| compound | symmetry | method | ΔEf [eV atom⁻¹] |
|---|---|---|---|
| BaZn2MoN4 | Pmn21 | DFT-r2SCAN | -0.6 |